Simulation summary

Task: estimate the PBE+D3 result for a free-standing 2D crystal of CuInP$_{2}$Se$_{6}$ (P$\bar{3}$1c, No. 163) (2 layers).
Answer: CBM depth below vacuum 4.84 eV

Task: estimate the DFT (PBEsol) result for the LaSi$_{2}$NbO$_{8}$(1 0 0) surface (I$\bar{4}$m2, No. 119) (10.3 Å film).
Answer: CBM depth below vacuum 4.46 eV

Q: What does HSE06@PBE give for a (1 1 0)-oriented surface of cubic diamond (C) (5.0 Å film, hydrogen-capped)?
A: The CBM depth below vacuum is 0.92 eV.

Task: estimate the DFT (PBE) result for the hexagonal GdCl$_{3}$(0001) surface (6.1 Å film).
Answer: CBM depth below vacuum 5.83 eV

Task: estimate the DFT (r2SCAN) result for the ordered Cd$_{0.25}$Zn$_{0.75}$O(11$\bar{2}$0) surface (P3m1, No. 156) (4.9 Å film).
Answer: CBM depth below vacuum 4.38 eV

Q: What does HSE06@PBE give for a free-standing 2D crystal of MoS$_{2}$?
A: The CBM depth below vacuum is 3.88 eV.

Task: estimate the r²SCAN+D3(BJ) result for a free-standing 2D crystal of Hf$_{2}$S$_{2}$SeTe (Pm, No. 6) (2 layers).
Answer: CBM depth below vacuum 4.88 eV

Q: What does DFT (LDA) give for a free-standing 2D crystal of delta-GaSe (P6$_{3}$mc, No. 186) (1 layer)?
A: The CBM depth below vacuum is 3.95 eV.
In the lab, GaSe (phase not stated) shows an electron affinity of 3.35 eV.